Simulation summary

Formula	Symmetry	System	Method	Remark	Result
ZrRhCuIn intermetallic	F-43m	(110) face, 6.8 Å thick film	r2SCAN+D3(BJ)	-	calculated bandgap 0.00 eV
SrCuSn2 intermetallic	-	thin film exposing the (001) face, ~9 Å thick	DFT-PBEsol	-	lattice parameter along the a axis 4.538 Å; unit-cell parameter b 19.26 Å; average nearest-neighbor distance 2.797 Å; thickness t measured between outermost atomic centres 7.361 Å
lead bismuth sulfide (PbBi2S4)	R-3m	-	r2SCAN+rVV10	-	lattice parameter along the a axis 4.061 Å; lattice parameter c 38.44 Å
ordered Sn0.25Ge0.25Si0.5O2	P2	iron substitutional on tin (Fe_Sn), site fraction 1/4	DFT (r2SCAN)	-	net spin magnetization integrated over the cell 4 μ_B; largest local spin magnetic moment μ_spin 3.241 μ_B
γ′-Ni3Al	Pm-3m	antimony substitutional on aluminum (Sb_Al), site fraction 1/8	HSEsol	-	near-Fermi-level density of states (DOS, window half-width ≈ 0.4 eV) 0.232 states/eV per atom; spin polarization near the Fermi level 8.18 %; largest local spin magnetic moment μ_spin 0.568 μ_B
CoNi2InSb	P-6m2	-	PBEsol+DMFT	-	maximum dynamically screened moment of a d shell in the paramagnetic state 0.222 μ_B; largest instantaneous d-electron local moment 1.347 μ_B; quasiparticle mass renormalisation 1.481
TiCoAgAl intermetallic	P4mm	(110) face, 16.1 Å thick film	rVV10	doubtful: it includes the strain energy of another functional's geometry	surface formation energy 1.55 J m⁻²
palladium tin germanide (Pd5SnGe)	P4/mmm	neutral missing tin atom (v_Sn), 28-atom simulation cell	DFT-PBEsol	-	near-Fermi-level density of states (DOS, window half-width ≈ 0.4 eV) 0.450 states/eV per atom